Calculated properties

compound  case  theory  remark  piezoelectric coefficient e33 [C/m²]  piezoelectric coefficient e31 [C/m²]  piezoelectric coefficient e32 [C/m²]  piezoelectric coefficient e15 [C/m²]  piezoelectric coefficient e24 [C/m²]
Sc,Mo-codoped polar orthorhombic Hf0.5Zr0.5O2 (Pca2₁) with 12.5% Sc and 6.25% Mo on the cation sites  at zero stress, single quasirandom Hf13Zr13Sc4Mo2O64 supercell without domain walls, tensor axes: 1 long axis, 3 along P (P = 0 in fluorite)  DFT (r2SCAN)  not checked against measurements  -1.80  -2.84  -1.99  -0.50  0.57
Ca,Ta-codoped polar orthorhombic Hf0.5Zr0.5O2 (Pca2₁) with 3.12% Ca and 6.25% Ta on the cation sites  at zero stress, single quasirandom Zr15Hf14Ta2CaO64 supercell without domain walls, tensor axes: 1 long axis, 3 along P (P = 0 in fluorite)  DFT-LDA  not checked against measurements  -1.57  -1.26  -1.50  -0.15  0.77